## LiSr2FeN2 in P42/mmc
r2SCAN results
rigidity modulus: 36 GPa
elastic modulus (E): 91 GPa

## CoIr in I41/amd, No. 141
r2SCAN results
compression modulus: 268 GPa

## Ti8Fe16AlSi7 in Fm-3m, No. 225
r2SCAN results
magnetic moment: 0.00 μB per atom

## CuAlTeSe in Cc, No. 9
HSE06 results
calculated direct gap Eg^dir: 2.17 eV

## Hf2VN4 in R3m, No. 160
r2SCAN results
remark: the magnetic order is undecided
magnetic moment: 0.14 μB per atom

## MgB2C2 in Pnnm, No. 58
r2SCAN results
E_form: 0.41 eV/atom

## Al3O3N (10-10) in R-3m, No. 166
r2SCAN results
surface energy per unit area: 2.14 J/m²

## FeScTaO5 in P21/c
r2SCAN+U results
maximum local moment m_max: 3.37 μ_B
spontaneous magnetization: 0.00 T
E(lowest non-FM order) − E(FM): -26 meV per magnetic atom

## Al2SnTe in I-42d, No. 122
r2SCAN+rVV10 results
ρ: 4.15 g cm⁻³
energy relative to the most stable decomposition products: 84 meV per atom
cohesive energy per atom: 3.49 eV/atom

## Sr2N2Se in I41/amd, No. 141
r2SCAN results
E_form: -1.31 eV/atom

## GdY3RuI5 in P1, No. 1
r2SCAN results
volume per atom: 35.3 Å3/atom

## Ti3FeCo4B2 in P4/mbm, No. 127
r2SCAN results
rigidity modulus: 131 GPa
elastic modulus (E): 328 GPa

## InAlTe2 (11-20) in R3m, No. 160
r2SCAN+rVV10 results
surface energy per unit area: 0.64 J/m²

## GaAlO3 in R-3, No. 148, without spin polarization
r2SCAN+U results
volume per atom: 9.1 Å3/atom

## Be2MnO3 in Pna21, No. 33
r2SCAN+U results
E_form: -2.61 eV/atom

## YCrS3 in Pnma
r2SCAN results
ρ: 4.13 g cm⁻³
energy relative to the most stable decomposition products: 19 meV per atom
cohesive energy per atom: 5.00 eV/atom

## Sr3AuPO2 in P3
r2SCAN results
volume per atom: 20.6 Å3/atom

## Sr5GeAs2 in Cmcm, No. 63
r2SCAN results
magnetic moment: 0.00 μB per atom

## SrO in R3m
r2SCANh results
magnetic moment: 0.00 μB per atom

## Cu2MnTiO6 in P1, No. 1
r2SCAN+U results
magnetic moment: 0.00 μB per atom

## KMoO2(PO4) in Fddd, No. 70
r2SCAN+rVV10 results
volume per atom: 14.5 Å3/atom

## TeS7 in P21, light: 450, lifetime: 1, gap: G0W0, bands: semilocal
a photovoltaic cell's simulation (drift-diffusion, with G0W0's gap and AMSET on r2SCAN's bands) results
PCE under a 450 nm laser: 0.00 %

## Ni3Pd in P63/mmc, No. 194, double counting: fixed, bands: r2scan, kelvin: 600
r2SCAN+DMFT at 600 K with a fixed double counting, paramagnetic results
calculated paramagnetic-phase band gap from dynamical mean-field theory: 0.0 eV
maximum persistent local magnetic moment along one axis in the paramagnetic state (DMFT): 0.39 μ_B
largest unscreened (instantaneous) local moment along one axis within DMFT: 1.03 μ_B

## LiMoAsS in R3m, No. 160
r2SCAN+rVV10 results
rigidity modulus: 54 GPa
elastic modulus (E): 134 GPa

## Cr2Si in Pnma
r2SCAN results
maximum local moment m_max: 2.78 μ_B
spontaneous magnetization: 0.01 T
abs((N_↑ − N_↓)/(N_↑ + N_↓)) at EF: 60 %

## MnRuO3(SO4) in C2221, No. 20
r2SCAN+U+rVV10 results
magnetic moment: 0.00 μB per atom

## Mg2Al2O5 in Cmcm, No. 63
r2SCAN results
magnetic moment: 0.00 μB per atom

## Fe3Ni (111) in Fm-3m, No. 225
r2SCAN results
surface energy per unit area: 2.59 J/m²

## dicobalt nitride (Co2N) in P-4m2, No. 115
r2SCAN results
rigidity modulus: 83 GPa
elastic modulus (E): 218 GPa

## Ta3Bi5 in P4/mmm, No. 123
r2SCAN+rVV10 results
ρ: 11.69 g cm⁻³
energy relative to the most stable decomposition products: 84 meV per atom
cohesive energy per atom: 4.64 eV/atom
Fermi-level density of states: 0.56 per eV per atom

## AlB3C3 in R-3c, No. 167
diffusion Monte Carlo on cohesion (with LDA's fixed nodes) results
diffusion Monte Carlo cohesive energy: 6.36 eV/atom

## CaScSbS in P4/nmm, No. 129
r2SCAN results
magnetic moment: 0.00 μB per atom